1. HfCrP, (001) film, ~8 Å thick: r2SCAN (remark: doubtful) calculated energy band gap 0.00 eV
2. (110)-oriented Sc₃NiZn₂ surface in P4/mmm, tetragonal, 9.1 Å thick film: LDA work function φ 3.27 eV
3. La5SiTe4 in I4/m: HSE06 calculated energy band gap 0.00 eV
4. Cd₅HgS₃Se₃ in P3m1, trigonal, lithium-for-mercury substitution (Li_Hg), 1 in every 4 substituted: r2SCAN lattice constant a 4.229 Å, c-axis lattice parameter 20.83 Å, ⟨dNN⟩ (dopant site, 4-fold coordination) 2.519 Å, change in cell volume per atom -1.165 %
5. hexagonal YGaO₃ in P6₃cm, hexagonal, copper-for-gallium substitution (Cu_Ga), 1 in every 6 substituted: LDA (remark: doubtful: it includes the strain energy of another functional's geometry) substitution energy E_sub 4.11 eV
6. WMo₁₀ in C2/m, monoclinic: PBEsol (remark: without LO-TO splitting) ω_max(Γ) 264 cm⁻¹
7. SrIrSi₃ in Fmm2, orthorhombic: r2SCAN lattice constant a 6.054 Å, length of lattice vector b 6.076 Å, c-axis lattice parameter 9.929 Å, density ρ 6.621 g/cm3, average nearest-neighbour interatomic distance 2.551 Å, mean nearest-neighbor distance dNN(Si) 2.398 Å
8. SrSnS₂F in P4/nmm, tetragonal: PBEsol compression modulus 58 GPa
9. (001)-oriented Fr₅HF₄ surface in I4/m, tetragonal, 9.2 Å thick film: HSE06 calculated minimum direct band gap 3.226 eV
10. YNiZn₃ in P2₁/m, monoclinic: r2SCAN compression modulus 89 GPa
11. Ti₄MnSe₈ in R-3m, rhombohedral, phosphorus-for-selenium substitution (P_Se) (3-fold site), 1 in every 16 substituted: PBEsol DOS within ~0.4 eV of EF 0.491 states/eV per atom, near-EF spin polarization 0.56 %, total spin moment per cell 8.83 Bohr magnetons, highest spin moment of any atom 4.005 Bohr magnetons
12. Mn2Hg5 in P4/mbm, (100) surface, 14.6 Å film: LDA (remark: doubtful: it includes the strain energy of another functional's geometry) E_surf 1.62 J m-2
13. HfRh₆Si₄ in P-6m2, hexagonal, neutral antisite rhodium on the silicon sublattice (Rh_Si) (9-fold site), pure-element reservoirs, 33-atom supercell: r2SCAN defect formation energy 5.71 eV
14. Sn3GeS3Se5 in P3m1, neutral Se vacancy (site 3 of 5), 48-atom cell, from the pure elements: TM (remark: doubtful: it includes the strain energy of another functional's geometry) defect formation energy 1.57 eV
15. Ge₂Sb₄SeTe₇ in Cm, monoclinic, tin-for-antimony substitution (Sn_Sb) (site 1 of 4), 1 in every 12 substituted: HSE06 calculated occupied-unoccupied gap 0.000 eV
16. (100)-oriented Zr₂TiSi₂ surface in P4/mbm, tetragonal, 10.2 Å thick film: r2SCAN E_surf 2.44 J m-2
17. Ti₂MoRh₉ in P4/mmm, tetragonal, neutral vacancy on the titanium sublattice (V_Ti), supercell of 48 atoms: HSE06 DOS within ~0.4 eV of EF 0.527 states/eV per atom
18. (100)-oriented PtZn₃ surface in I4/mmm, tetragonal, 7.6 Å thick film: r2SCAN average nearest-neighbour interatomic distance 2.590 Å, vertical distance between the film's topmost and bottommost nuclei 6.168 Å, closest atom–atom distance 2.562 Å
19. ZnGaBi in F-43m, (110) surface, 4.6 Å film: r2SCAN ionization energy 4.24 eV
20. V₄WSn in Cmmm, orthorhombic: LDA (remark: doubtful: it includes the strain energy of another functional's geometry) enthalpy of formation 0.13 eV atom⁻¹
21. K3Cu2F7 in I4/mmm, neutral F vacancy (site 3 of 3), 24-atom cell: LDA DOS within ~0.4 eV of EF 0.326 states/eV per atom, total spin moment per cell 0.010 Bohr magnetons, highest spin moment of any atom 0.010 Bohr magnetons
22. BeO in P42/mnm, Fe substituting for Be, 1 in 16: DSH calculated occupied-unoccupied gap 7.491 eV, total spin moment per cell 4 Bohr magnetons, highest spin moment of any atom 3.705 Bohr magnetons
23. Ta2CrS6 in C2/m, neutral Ta vacancy, 36-atom cell: r2SCAN+rVV10 total spin moment per cell 11 Bohr magnetons, highest spin moment of any atom 2.711 Bohr magnetons
24. MgHfNiZn in F-43m, (110) surface, 6.7 Å film: PBEsol E_surf 1.67 J m-2
25. (100)-oriented CsClF₂ surface in C2/m, monoclinic, 12.5 Å thick film: r2SCAN calculated minimum direct band gap 4.274 eV
26. La2InGa in Fm-3m: r2SCAN DOS within ~0.2 eV of EF 0.490 states/eV per atom, mean Fermi velocity ⟨vF⟩ 4.209 10⁵ m/s
27. CdAs₄ in P2₁/c, monoclinic, selenium-for-arsenic substitution (Se_As) (4-fold site), 1 in every 24 substituted: r2SCAN DOS within ~0.4 eV of EF 0.162 states/eV per atom
28. (101)-oriented Pd₂Cu surface in I4/mmm, tetragonal, 13.2 Å thick film: PET-OMat-S (machine-learned potential) E_surf 1.58 J m-2
29. NaSbS2, (001) film, about 11 Å thick: HSE06 calculated minimum direct band gap 0.892 eV
30. Sc3CoAl3Sn2 in P-62m, (10-10) surface, 12.0 Å film: vdW-DF3-opt1 work function φ 3.95 eV
31. CsCuS in Cmcm, orthorhombic, selenium-for-sulfur substitution (Se_S), 1 in every 12 substituted: HSE06 lattice constant a 5.379 Å, length of lattice vector b 14.99 Å, c-axis lattice parameter 5.204 Å, ⟨dNN⟩ (dopant site, 2-fold coordination) 2.277 Å, change in cell volume per atom 0.777 %
32. (11-20)-oriented BaGdO₂ surface in R-3m, rhombohedral, 7.1 Å thick film: r2SCAN DOS within ~0.2 eV of EF 0.316 states/eV per atom, near-EF spin polarization 31.85 %, highest spin moment of any atom 6.905 Bohr magnetons